First-principles data

- Ge6SiO8 (F-43m): DD-r2SCANH computed lowest direct band-gap energy E_dir 4.396 eV, median energy of optical transitions 8.424 eV
- BeZn2Se2Te (P3m1, #156): LDA computed lowest direct band-gap energy E_dir 1.112 eV